First-principles data

monoclinic PdCoY4(001) (C2/c, monoclinic), 10.2 Å film | hybrid DFT (HSE06) (remark: doubtful: it includes the strain energy of another functional's geometry) | surface formation energy: 1.1 J m⁻²
CdHgS2 (Pmc21), (010) surface, 21.5 Å film | vdW-DF3-opt2 (remark: doubtful: it includes the strain energy of another functional's geometry) | surface formation energy: 0.3 J m⁻²
La4BBrCl4 (C2/m), (100) surface, 8.6 Å film | PET-MAD-S 1.6 (machine-learned potential) | surface formation energy: 0.1 J m⁻²
rhombohedral ZnLaAsN(11-20) (R3m, rhombohedral), 4.0 Å film | DFT (PBEsol) | surface formation energy: 0.8 J m⁻²
monoclinic Mo2Ta5(001) (C2/m, monoclinic), 7.2 Å film | hybrid DFT (HSE06) (remark: doubtful: it includes the strain energy of another functional's geometry) | surface formation energy: 3.3 J m⁻²
SrNi4In2 (I4/mcm), (100) surface, 7.8 Å film | DFT (r2SCAN) | surface formation energy: 1.2 J m⁻²
orthorhombic ordered Ni2Ge0.5Si0.5(100) (Pmn2_1, orthorhombic), 7.5 Å film | DFT (r2SCAN) (remark: doubtful: it includes the strain energy of another functional's geometry) | surface formation energy: 1.9 J m⁻²
α-LiIO3(10-10), 18.7 Å film | vdW-DF-C09 (remark: doubtful: it includes the strain energy of another functional's geometry) | surface formation energy: 0.9 J m⁻²
Sc2AlNbO7 (Cm), (010) surface, 13.3 Å film | r²SCAN+rVV10 | surface formation energy: 1.5 J m⁻²
Ti4Al3 (P63/m), (0001) surface, 6.7 Å film | EAM (force field) | surface formation energy: 1.1 J m⁻²
In2S3 (P21/m), (100) surface, 12.4 Å film | WC (remark: doubtful: it includes the strain energy of another functional's geometry) | surface formation energy: 0.4 J m⁻²
orthorhombic In2Au8Ge(001) (Immm, orthorhombic), 17.7 Å film | DFT (PBEsol) | surface formation energy: 1.0 J m⁻²
Mg2Zn3S5 (Imm2), (100) surface, 5.8 Å film | DFT (LDA) (remark: doubtful: it includes the strain energy of another functional's geometry) | surface formation energy: 0.7 J m⁻²
tetragonal Ag4HfMg5(110) (P4/mmm, tetragonal), 8.9 Å film | DFT (r2SCAN) | surface formation energy: 1.1 J m⁻²
tetragonal Ag3Zr2(110) (I4/mmm, tetragonal), 4.7 Å film | DFT (r2SCAN) | surface formation energy: 1.4 J m⁻²
LuNiAl2 (Cmcm), (001) surface, 16.9 Å film | DFT (r2SCAN) | surface formation energy: 2.0 J m⁻²
Ba2VO4 (I4/mmm), (001) surface, 13.3 Å film | vdW-DF-cx (remark: doubtful: it includes the strain energy of another functional's geometry) | surface formation energy: 0.5 J m⁻²
Ga3Al2NP4 (Cm), (010) surface, 5.6 Å film | hybrid DFT (HSE06) | surface formation energy: 0.9 J m⁻²
tetragonal Al2Co3W(101) (P4/mmm, tetragonal), 5.3 Å film | PET-OMat-S (machine-learned potential) | surface formation energy: 2.7 J m⁻²
CuSnSbSe3 (P21/m), (010) surface, 4.0 Å film | HSE12s (remark: doubtful: it includes the strain energy of another functional's geometry) | surface formation energy: 0.1 J m⁻²
Au3Cu2 (I4/mmm), (110) surface, 4.0 Å film | DFT (PBEsol) | surface formation energy: 1.4 J m⁻²; vs experiment: Cu0.4Au0.6 (alloy): mean surface energy = 0.91 J/m² (1123 K)
orthorhombic CuZrLa(001) (Cmcm, orthorhombic), 9.9 Å film | SOGGA (remark: doubtful: it includes the strain energy of another functional's geometry) | surface formation energy: 1.3 J m⁻²
BaCaSn (Pnma), (010) surface, 10.5 Å film | DFT (r2SCAN) | surface formation energy: 0.7 J m⁻²
tetragonal Mn5MoV4(110) (P4/mmm, tetragonal), 8.1 Å film | SevenNet-l3i5 (machine-learned potential) | surface formation energy: 3.0 J m⁻²